First-principles data

Within r2SCAN, Ba3Sc2ZrO9 (P-3m1) (+4.5% biaxial strain in the (11-20) plane) is found to have a unit-cell edge length a of 6.073 angstrom, a cell length c of 7.592 angstrom, a density of 5.264 g cm⁻³, a mean nearest-neighbour distance of 2.268 angstrom, a minimum first-shell coordination distance d_min of Sc of 2.110 angstrom and a longest center-to-vertex distance in the Sc coordination polyhedron of 2.231 angstrom.
Within r2SCAN, In2GaAl2As5 (R3m) (at 1 GPa) is found to have a unit-cell edge length a of 4.112 angstrom, a cell length c of 50.54 angstrom, a density of 4.901 g cm⁻³, a mean nearest-neighbour distance of 2.488 angstrom and an average nearest-neighbor distance at the 4-coordinate As site of 2.523 angstrom.
TaRu5Si4 (P4/mmm) (biaxially strained by +0.75% in the (110) plane) was studied in r2SCAN, where its unit-cell edge length a equals 2.912 angstrom, its cell length c equals 15.43 angstrom, its density equals 10.13 g cm⁻³, its mean nearest-neighbour distance equals 2.507 angstrom, its minimum first-shell coordination distance d_min of Ru equals 2.446 angstrom and its longest center-to-vertex distance in the Ru coordination polyhedron equals 2.912 angstrom.
Within r2SCAN, MoRh6Ga (P4/mmm) is found to have a unit-cell edge length a of 5.404 angstrom, a cell length c of 3.804 angstrom, a density of 11.71 g cm⁻³ and a mean nearest-neighbour distance of 2.681 angstrom.
Pt3Ag2Cu (P-3m1) was studied in r2SCAN, where its unit-cell edge length a equals 2.769 angstrom, its cell length c equals 13.74 angstrom, its density equals 15.73 g cm⁻³ and its mean nearest-neighbour distance equals 2.697 angstrom.
TaN (P-62m) (biaxially strained by +1.6% in the (0001) plane) was studied in r2SCAN, where its unit-cell edge length a equals 5.284 angstrom, its cell length c equals 2.889 angstrom, its density equals 13.90 g cm⁻³, its mean nearest-neighbour distance equals 2.102 angstrom, its minimum first-shell coordination distance d_min of Ta equals 2.063 angstrom and its longest center-to-vertex distance in the Ta coordination polyhedron equals 2.179 angstrom. Experiment gives unstrained TaN (hexagonal, P-62m) a density of 14.36 g/cm³ (theoretical (X-ray) density). Experiment gives unstrained TaN (ε, hexagonal, P-62m) a = 5.191, c = 2.906 Å.
Within HSE06, Hg2Zn4S3Se3 (P3m1) is found to have a unit-cell edge length a of 4.046 angstrom, a cell length c of 19.88 angstrom, a density of 5.865 g cm⁻³ and a mean nearest-neighbour distance of 2.415 angstrom.
moganite (SiO2) (biaxially strained by +1.5% in the (100) plane) was studied in r2SCAN, where its unit-cell edge length a equals 13.84 angstrom, its lattice constant b equals 4.940 angstrom, its cell length c equals 8.844 angstrom, its density equals 2.555 g cm⁻³, its mean nearest-neighbour distance equals 1.612 angstrom and its minimum first-shell coordination distance d_min of O equals 1.611 angstrom. Measurements on unstrained SiO2 (amorphous, fused quartz) find a density of 2200 kg/m³ (298 K).